DFT results

Q: What does DFT-PBEsol give for the (100) surface of Nb5Fe [Cmmm] (6.8 Å film)?
A: The near-Fermi-level density of states (DOS, window half-width ≈ 0.2 eV) is 1.195 states/eV per atom, the spin polarization near the Fermi level is -6.19 % and the maximum local spin moment is 1.701 μB.